{"formula": "monoclinic CaPbCdO2Br2", "sg": "Cm", "xc": "HSE06", "mean distance d_avg of the 3 nearest atoms from the Ca site [angstrom]": 2.289}